Computed values

PBEsol run on sinoite (Si2N2O), +2.4% biaxial strain in the (001) plane finished: average in-plane stress (σ_xx + σ_yy)/2 (tensile > 0) = 8.495 GPa
PBEsol run on monoclinic Zn2GeSiN4 [Pc], +3% biaxial strain in the (010) plane, other dimensions held finished: average in-plane stress (σ_xx + σ_yy)/2 (tensile > 0) = 12.38 GPa
PBE run on rhombohedral scandium indium gallium oxide (ScIn2GaO6) [R3], +3% biaxial strain in the (0001) plane finished: average in-plane stress (σ_xx + σ_yy)/2 (tensile > 0) = 9.318 GPa
PBE run on tetragonal strontium calcium copper oxide (SrCaCu2O4) [I4/mmm], +1% biaxial strain in the (001) plane (remark: doubtful) finished: average in-plane stress (σ_xx + σ_yy)/2 (tensile > 0) = 3.577 GPa
PBEsol run on tetragonal ZrNbSi2O8 [I-4m2], -3% biaxial strain in the (110) plane finished: average in-plane stress (σ_xx + σ_yy)/2 (tensile > 0) = -9.553 GPa
PBEsol run on hexagonal intermetallic InSn [P63/mmc], -1% biaxial strain in the (11-20) plane finished: average in-plane stress (σ_xx + σ_yy)/2 (tensile > 0) = -0.406 GPa
LDA run on Ca2CuO2Cl2 [I4/mmm], +1% biaxial strain in the (001) plane (remark: doubtful) finished: average in-plane stress (σ_xx + σ_yy)/2 (tensile > 0) = 2.324 GPa
PBE run on HfZrTi2O8 [I-4], +2.4% biaxial strain in the (001) plane finished: average in-plane stress (σ_xx + σ_yy)/2 (tensile > 0) = 9.695 GPa
PBEsol run on tetragonal intermetallic IrCo2Cu2Al10 [P4mm], +2% biaxial strain in the (001) plane (remark: doubtful) finished: average in-plane stress (σ_xx + σ_yy)/2 (tensile > 0) = 3.945 GPa
PBEsol run on monoclinic SnGe3Si2N8 [Pm], -1.6% biaxial strain in the (001) plane finished: average in-plane stress (σ_xx + σ_yy)/2 (tensile > 0) = -4.865 GPa
PBE run on GeSi5N8 [I-4], +3% biaxial strain in the (110) plane finished: average in-plane stress (σ_xx + σ_yy)/2 (tensile > 0) = 14.15 GPa
PBE run on hexagonal Nb2Ta2CN3 [P-6m2], +0.8% biaxial strain in the (0001) plane finished: average in-plane stress (σ_xx + σ_yy)/2 (tensile > 0) = 3.390 GPa
PBE run on tetragonal calcium copper phosphide (Ca2Cu6P5) [I4/mmm], +1% biaxial strain in the (001) plane (remark: doubtful) finished: average in-plane stress (σ_xx + σ_yy)/2 (tensile > 0) = 1.304 GPa
rev-vdW-DF2 run on monoclinic Mo4SeTe7 [Pm], -1.5% biaxial strain in the (001) plane finished: average in-plane stress (σ_xx + σ_yy)/2 (tensile > 0) = -2.472 GPa
r2SCAN run on Ba2TiPbO6 [Amm2], +3% biaxial strain in the (001) plane finished: average in-plane stress (σ_xx + σ_yy)/2 (tensile > 0) = 6.978 GPa
rev-vdW-DF2 run on orthorhombic PdSeS [Pca21], +1.6% biaxial strain in the (001) plane, other dimensions held finished: average in-plane stress (σ_xx + σ_yy)/2 (tensile > 0) = 2.894 GPa
PBE run on hexagonal intermetallic Sr2Ag5Zn5 [P6mm], +0.5% biaxial strain in the (0001) plane finished: average in-plane stress (σ_xx + σ_yy)/2 (tensile > 0) = 0.526 GPa
LDA run on tetragonal Ga3AsSb2 [I-4m2], +3% biaxial strain in the (001) plane finished: average in-plane stress (σ_xx + σ_yy)/2 (tensile > 0) = 2.618 GPa
r2SCAN run on orthorhombic intermetallic IrSn4 [Ccce], -0.75% biaxial strain in the (001) plane finished: average in-plane stress (σ_xx + σ_yy)/2 (tensile > 0) = -1.174 GPa
PBE run on Ni3Cu3Sn2 [Pmm2], -0.5% biaxial strain in the (001) plane (remark: doubtful) finished: average in-plane stress (σ_xx + σ_yy)/2 (tensile > 0) = -0.913 GPa
PBEsol run on rhombohedral RbGeI3 [R3m], -1.5% biaxial strain in the (10-10) plane finished: average in-plane stress (σ_xx + σ_yy)/2 (tensile > 0) = -0.542 GPa
PBE run on CdSnF6 [R-3], +4.5% biaxial strain in the (0001) plane, other dimensions held finished: average in-plane stress (σ_xx + σ_yy)/2 (tensile > 0) = 0.877 GPa
r2SCAN run on monoclinic lanthanum lead tantalum oxide (LaPb2TaO6) [C2/m], -2.4% biaxial strain in the (001) plane finished: average in-plane stress (σ_xx + σ_yy)/2 (tensile > 0) = -4.211 GPa
PBE run on monoclinic Ge3Si3N8 [Pm], -2.4% biaxial strain in the (100) plane finished: average in-plane stress (σ_xx + σ_yy)/2 (tensile > 0) = -9.820 GPa
PBEsol run on sylvanite (AgAuTe4), -1.5% biaxial strain in the (100) plane finished: average in-plane stress (σ_xx + σ_yy)/2 (tensile > 0) = -1.163 GPa
PBE run on hexagonal copper bismuth antimonide (Cu2BiSb) [P-6m2], -2% biaxial strain in the (0001) plane (remark: doubtful) finished: average in-plane stress (σ_xx + σ_yy)/2 (tensile > 0) = -2.661 GPa
PBE run on orthorhombic intermetallic Ag11CuSn4 [Pmm2], -1.2% biaxial strain in the (001) plane finished: average in-plane stress (σ_xx + σ_yy)/2 (tensile > 0) = -1.448 GPa
r2SCAN run on KIn2CSb [P4mm], +1.5% biaxial strain in the (001) plane finished: average in-plane stress (σ_xx + σ_yy)/2 (tensile > 0) = 0.934 GPa
r2SCAN run on monoclinic TiSiN2O [P21], +4.5% biaxial strain in the (001) plane finished: average in-plane stress (σ_xx + σ_yy)/2 (tensile > 0) = 8.667 GPa
PBEsol run on rhombohedral intermetallic In5Sn [R32], -2% biaxial strain in the (0001) plane finished: average in-plane stress (σ_xx + σ_yy)/2 (tensile > 0) = 0.373 GPa
PBEsol run on monoclinic SiGe5N8 [Pm], +2.4% biaxial strain in the (001) plane, other dimensions held finished: average in-plane stress (σ_xx + σ_yy)/2 (tensile > 0) = 10.28 GPa
r2SCAN run on rhombohedral cadmium titanium tin oxide (Cd2TiSnO6) [R3], +2% biaxial strain in the (0001) plane finished: average in-plane stress (σ_xx + σ_yy)/2 (tensile > 0) = 6.397 GPa